Simulation summary

Crystal; Case; Functional; Remark; Result
OH-terminated α-cristobalite SiO2(101) bearing 4.9 single Si–OH groups per square nanometer; "Cl atom (in Cl4H2NSi2; bonded to Si; Cl-Si 2.03 Å; one of 3 alike) of the adsorbed product of the step O-Si(SiCl3)Cl2* + NH3 → O-Si(SiCl3)Cl(NH2)* + HCl (earlier: Si2Cl6 binds at O-H and loses Cl as HCl; SiCl3 = trichlorosilyl), at a coverage of 0.61/nm²"; r²SCAN ΔSCF on r²SCAN+rVV10 geometries; "its lab check passed, but had no case like this; the product may have lower forms"; Cl 2p3/2 binding energy (referenced to the vacuum level of the adsorbate-free surface, calibrated to one measured line) 206.13 eV
Ru(0001) with a quarter monolayer of atomic oxygen adsorbed at hcp hollows in a (2×2) arrangement; "Cl atom (in ClHSi; bonded to Si, and to Ru of the surface) of reacted SiH2Cl2 (split into ClHSi (on O and Ru), H (on Ru) and Cl (on Ru)), at a coverage of 0.99/nm²"; PBEsol ΔSCF on r²SCAN+rVV10 geometries; "its lab check passed, but had no case like this; other products may be lower"; Cl 2p3/2 binding energy (referenced to the Fermi level, calibrated to one measured line) 198.88 eV